Computed values

InGaZnO4 (amorphous), Ga atom (with a share of the trapped electrons; neighbours O at 1.87, 1.92 and 1.96 Å; nearest metal Zn at 2.35 Å; 2.56 Å from the defect) at interstitial H (charge -1; as a hydroxyl; nearest metals Zn at 2.3 Å, Zn at 2.5 Å, Ga at 2.6 Å, Zn at 2.6 Å and Ga at 2.7 Å) by LAK on r2SCAN geometries (remark: such values missed their lab check; a learned potential made the glass; metals trap two of the electrons, and in HSE06 such forms are almost never as stable as charge +1) → quadrupole coupling C_Q of ⁷¹Ga -22.8 MHz, field-gradient asymmetry η 0.45
Ga2O3 (amorphous), Ga atom (bonded to 4 O at 1.82 to 1.92 Å), defect-free, quenched sample 4 by HSE06 on r2SCAN geometries (remark: such values missed their lab check; a learned potential made the glass; the sign means little, as η is near 1) → quadrupole coupling C_Q of ⁷¹Ga -20.9 MHz
amorphous In-Ga-Zn oxide (In:Ga:Zn = 1:3:6), Ga atom (bonded to 4 O at 1.80 to 1.91 Å), defect-free, quenched sample 1 by DFT-r2SCAN (remark: such values missed their lab check; a learned potential made the glass) → quadrupole coupling C_Q of ⁷¹Ga 16.3 MHz, field-gradient asymmetry η 0.72
amorphous 1:1:4 indium-gallium-zinc oxide, Ga atom (bonded to 4 O; 2.31 Å from the defect) at an O vacancy (charge +2; the missing O was bonded to 1 Ga and 3 Zn; nearest metals Zn at 1.8 Å, Zn at 2.3 Å, Zn at 2.3 Å, Ga at 2.3 Å and Ga at 3.2 Å) by LAK on r2SCAN geometries (remark: such values missed their lab check; a learned potential made the glass; includes a lasting rearrangement of the glass) → quadrupole coupling C_Q of ⁷¹Ga 26.9 MHz
amorphous Ga-Zn oxide (Ga:Zn = 1:5), Ga atom (bonded to 4 O; 2.95 Å from the defect) at an O vacancy holding two H (charge 0; as two H on metals; the missing O was bonded to 2 Ga and 1 Zn; nearest metals Ga at 1.7 Å, Zn at 1.9 Å, Ga at 2.9 Å, Zn at 3.4 Å and Zn at 3.6 Å) by HSE06 on r2SCAN geometries (remark: such values missed their lab check; a learned potential made the glass; includes a lasting rearrangement of the glass; the sign means little, as η is near 1) → quadrupole coupling C_Q of ⁷¹Ga 15.6 MHz
amorphous 1:3:2 indium-gallium-zinc oxide, Ga atom (bonded to 4 O; 3.75 Å from the defect) at interstitial H (charge -1; as H on metal; nearest metals Ga at 1.6 Å, Ga at 2.5 Å, Zn at 2.8 Å, Zn at 2.9 Å and Zn at 3.4 Å) by DFT-r2SCAN (remark: such values missed their lab check; a learned potential made the glass; usually not the lowest form at this charge; includes a lasting rearrangement of the glass) → quadrupole coupling C_Q of ⁷¹Ga -19.4 MHz, field-gradient asymmetry η 0.62
amorphous 2:2:1 indium-gallium-zinc oxide, Ga atom (bonded to 4 O; 3.69 Å from the defect) at interstitial H (charge -1; as H on metal; nearest metals Zn at 1.8 Å, In at 1.8 Å, Ga at 2.5 Å, Ga at 3.1 Å and In at 3.2 Å) by DFT-r2SCAN (remark: such values missed their lab check; a learned potential made the glass; usually not the lowest form at this charge) → quadrupole coupling C_Q of ⁷¹Ga -7.5 MHz, field-gradient asymmetry η 0.32